triclinic C₈H₂₁O₄PS (space group P-1) was studied in r2SCAN+rVV10 shifted to the HSE06 gap, where its 589 nm refractive index along an indicatrix axis inclined at 29° to b equals 1.58, its refractive index (589 nm, 17° from c) equals 1.59 and its refractive index n at 55° from [100] (λ = 589 nm) equals 1.61.
monoclinic (O₂)Zn₂F₆ (space group P2/c) was studied in r2SCAN+rVV10, where its spin polarisation P(EF) equals -100 %.